* GaHf₂Nb [No. 123]: PBEsol incompressibility 130 GPa
* Ca₅Cu₂In [No. 69]: LDA mean density of states in a window of roughly ±0.4 eV centred on EF 0.695 states/eV per atom